DFT results

amorphous MoO₃ slab with a surface OH density of 4.1 per nm², modeling the native oxide on molybdenum, reaction [C2H5O]* + Hf(NMe2)4 → NMe2* + [C2H5O]Hf(NMe2)3 (Hf(NMe2)4 = tetrakis(dimethylamido)hafnium) at a full inhibitor layer of ethanol (bound by EtOH + OH* → C2H5O* + H2O; 3.4 per nm²), lateral cell area 1.46 nm², under 10 Pa of gas / transition-state theory on optB88-vdW//r2SCAN+rVV10 (remark: not checked against measurements; from a constrained structure, not a true saddle; its electronic state is in doubt; one patch of a glass that a learned potential made; with estimated vibrations) / Arrhenius activation energy for reaction from the adsorbed state (250 °C): 0.20 eV / log10[k(250 °C)/s⁻¹] for the adsorbed precursor state reacting: 11.2
isolated neutral He–Ti diatomic system, lowest-energy electronic solution found / scalar-relativistic r2SCAN / energy gap between the two lowest electronic configurations found at 0.1 Å: 0.95 eV / energy gap between the two lowest electronic configurations found at 0.125 Å: 0.71 eV / energy gap between the two lowest electronic configurations found at 0.15 Å: 0.64 eV / energy gap between the two lowest electronic configurations found at 0.2 Å: 0.64 eV / energy gap between the two lowest electronic configurations found at 0.25 Å: 0.41 eV / energy gap between the two lowest electronic configurations found at 0.3 Å: 0.13 eV